First-principles data

With ωB97X-D3(BJ), we obtain for the transition state for the gas-phase abstraction reaction Ta(CH3O)5 + H → Ta(CH3O)4(HCHO) + H2 (doublet pathway) a r(C–H) for the bond being broken of 1.31 angstrom, a Mayer bond order of the breaking C–H bond of 0.55, a hydrogen–hydrogen separation in the developing bond of 0.99 angstrom and a Mayer bond order for the newly forming hydrogen–hydrogen bond of 0.43.

With PBEsol ΔSCF on r2SCAN+rVV10 geometries, we obtain for a C atom (bonded to H and 2 C; one of 5 alike) of intact adsorbed PhSH on clean (100) surface of TiN (at a coverage of 0.86/nm²) (remark: not checked against measurements) a core-level C 1s binding-energy shift (relative to C bonded to H and 2 C in gaseous PhSH, a mean over 5 such atoms, after adding the adsorbate-free surface's work function) of -2.40 eV.

Calculations on Sn-site Pd (PdSn) in tetragonal rutile SnO2 (charge +1, spin 1/2, about C2v symmetry, nucleus: Sn with 6 O at 2.02 to 2.27 Å, 2.27 Å from the atom with the most spin, mean of 2 alike) with r2SCAN on HSE06 geometries (remark: the isotropic part lacks core polarization) yield an isotropic ¹¹⁹Sn hyperfine coupling constant A_iso of 70.0 MHz and an anisotropic ¹¹⁹Sn hyperfine coupling constant b (A∥ = a + 2b) of 3.35 MHz.

Calculations on BN in P63/mmc (layered hexagonal structure, in tension along [2-1-10], other stresses relaxed) with r2SCAN+rVV10 (remark: past the first instability in r2SCAN+rVV10) yield a transverse strain perpendicular to the loading direction and to [0001] at 25% tensile strain of -3.7 %, a transverse strain perpendicular to the loading direction and to [0001] at 27.5% tensile strain of -3.9 %, a transverse strain perpendicular to the loading direction and to [0001] at 30% tensile strain of -4.1 %, a transverse strain perpendicular to the loading direction and to [0001] at 32.5% tensile strain of -4.2 %, a transverse strain perpendicular to the loading direction and to [0001] at 35% tensile strain of -4.4 % and a transverse strain perpendicular to the loading direction and to [0001] at 37.5% tensile strain of -4.5 %.

With DFT (r2SCAN), we obtain for Cu in Fm-3m (in shear on (111) along [1-10], other stresses relaxed) a d(Cu–Cu) (most elongated Cu–Cu bond, shear strain γ = 14%) of 2.694 angstrom and a d(Cu–Cu) (most elongated Cu–Cu bond, shear strain γ = 17.5%) of 2.743 angstrom.

With RPBE, we obtain for diffusion of the Au_Ni-V_Ni complex in cubic Ni in Fm-3m (path: the lowest for long-range travel) (remark: this method missed its lab check) an energy barrier to migration with the cell volume changed hydrostatically by -1.5% of 1.125 eV, an energy barrier to migration with the cell volume changed hydrostatically by +1.5% of 1.060 eV, a minimum hopping barrier among orientations at ε_biaxial = -2% in the (111) plane of 1.136 eV, a minimum hopping barrier among orientations at ε_biaxial = +2% in the (111) plane of 1.032 eV, a diffusion barrier for the most favourable orientation under uniaxial [100] loading, strain -1% of 1.060 eV and a diffusion barrier for the most favourable orientation under uniaxial [100] loading, strain +1% of 1.028 eV.

Calculations on Te-site-doped CdTe (F-43m) with 4.5×10²⁰ Cl atoms per cm³ (3.12% of that sublattice) (ordered neutral dopants, r2SCAN+rVV10 lattice parameters of the pristine host, spin-orbit coupling neglected) with DFT (r2SCAN) (remark: not checked against measurements; the Fermi level is uncertain; the sampled k-points may miss some valleys) yield a Fermi level position with respect to the conduction band edge (E_F − E_c) of 0.950 eV.

Calculations on the reaction O-Zr(OMe)3* + H2O → O-Zr(OH)(OMe)2* + MeOH (co-reactant's ligand exchange; following O-H* + Zr(OMe)4 → O-Zr(OMe)3* + MeOH; the grafted Zr is bonded to two O of the surface) on hydroxylated monoclinic ZrO2(-111), with 4.5 bridging OH per nm² (1.33 nm² cell) with transition-state theory on RPBE//r2SCAN+rVV10 (remark: r2SCAN+rVV10 missed its lab check on barriers; a higher saddle may lie on the way; the barrier may be largely the molecule's release from another site) yield a common logarithm of the rate coefficient in s⁻¹ for reaction from the adsorbed state at T = 400 °C of 7.2.

Calculations on (CH3)3CNH2(ads) on Ru(0001) at a preadsorbed p-cymene coverage of 0.6 nm⁻² (1.59 nm² cell, cymene: p-cymene) with optB88-vdW//rev-vdW-DF2 (remark: the same calculation in rev-vdW-DF2 missed its lab check on clean surfaces) yield an adsorbate binding energy (negative = attractive) of -1.37 eV.

Calculations on the reaction OH* + phenol → OPh* + H2O (surface group's replacement) on hydroxylated anatase TiO2(001) with 4.7 terminal OH/nm² (A = 1.28 nm² per surface cell) with RPBE//r2SCAN+rVV10 (remark: not checked against measurements) yield a barrier height referenced to the adsorbed state of 1.03 eV, a transition state energy with respect to the isolated reactants of 1.02 eV, a backward barrier from the adsorbed products of 0.17 eV and a max(E_j − E_i) over all states i and later states j of the reaction path, including the desorbed state of 1.03 eV.

With HSE06-D3(BJ)//r2SCAN+rVV10, we obtain for the reaction O-Co(C5H5)* + H2S → O-Co(SH)* + CpH (co-reactant's ligand exchange; following O-H* + CoCp2 → O-Co(C5H5)* + CpH; the grafted Co is bonded to one O and one OH of the surface) on SiO2(101) surface (α-cristobalite) bearing 4.9 OH/nm² as single silanols (A = 1.63 nm² per surface cell) (remark: not checked against measurements; the reference surface isn't in its lowest form) an energy required to desorb the gaseous product of 0.35 eV.

Calculations on interstitial C near the interface of Al2O3 on 4H-SiC(0001) (1.7 Å into the amorphous Al2O3 from interface 2, the C face, (000-1), of 4H-SiC against Al2O3, bonded to 1 Al + 2 O at charge 0, bonded to 2 Al + 1 O at charge -4) with hybrid DFT (HSE06) (remark: one site in one model; a metastable level; includes a wider rearrangement of the stack; involves a charge that breaks a bond of the interface's own; the defect moves or rebonds away from this site; not converged with the cell's size; this method missed its lab check) yield a trap energy E_T − E_V for the -3/-4 transition, with E_V of 4H-SiC of 2.03 eV, a -3/-4 ionization level below the CBM of 4H-SiC of 1.10 eV, a defect level (-3/-4) above E_V of a-Al2O3 of 4.33 eV and a depth of the (-3/-4) defect level below the conduction band edge of amorphous Al2O3 of 1.11 eV.

Calculations on a free-standing 0.44 nm diameter [10-10] nanowire of Ta2N in P-3m1 (6 atoms per repeat, as Ta4N2) with DFT (r2SCAN) (remark: magnetic here, unlike the bulk, perhaps spuriously) yield an average relaxation-induced bond strain with respect to the ideal as-cut geometry of -2.5 % and a maximum wire width measured from nucleus to nucleus of 2.3 angstrom.

With r2SCAN molecular dynamics, we obtain for one impact of a neutral 25 eV Cl atom on NH2- and NH-containing a-Si3N4 in a rearranged atomic configuration (incidence ⊥ surface, N 1.12 Å off the incident axis at depth 4.2 Å, Si 0.41 Å off it at depth 5.2 Å, slab T = 0 K, depth from the top host atom (+ below, − above)) (remark: one trajectory, not a mean; a learned potential made the glass) a kinetic energy of the substrate at t = 0.8 fs of 0.00 eV, a kinetic energy of the substrate at t = 6.1 fs of 0.02 eV, a kinetic energy of the substrate at t = 11.4 fs of 0.04 eV, a kinetic energy of the substrate at t = 16.8 fs of 0.06 eV, a kinetic energy of the substrate at t = 22.1 fs of 0.17 eV and a kinetic energy of the substrate at t = 27.5 fs of 0.32 eV.

With DFT (r2SCAN), we obtain for Sc/H co-substituted tetragonal ZrO2 of space group P42/nmc, with Sc on 6.25% of cation sites and H on 3.12% of anion sites (zero stress, one Zr30Sc2O62H2 special quasirandom structure (SQS)) (remark: the same calculation in r2SCAN+rVV10 missed its lab check) an average clamped static dielectric constant of 51.3, a minimum principal static dielectric constant (clamped, constant strain) of 18.7, an intermediate principal static dielectric constant at constant strain of 65.5 and a largest eigenvalue of the static dielectric tensor at fixed strain of 69.8.

Calculations on the La–vacancy complex (LaHf–VO) in ordered Hf0.5Zr0.5O2 in Pc (polar orthorhombic phase, Hf and Zr in alternate (001) planes, charge -3, on the O site with 2 Hf at 2.04 to 2.13 Å and 1 Zr at 2.17 Å, atom: O with 2 Zr at 2.09 to 2.24 Å, 1 Hf at 2.14 Å and 1 La at 2.52 Å, 2.5 Å from the defect) with HSE06 ΔSCF on r2SCAN geometries (remark: such values missed their lab check) yield an O 1s binding energy shift with respect to the corresponding site in the pristine bulk of -0.82 eV and an O 1s core-level binding energy shift relative to the average over O sites in the perfect crystal of -0.58 eV.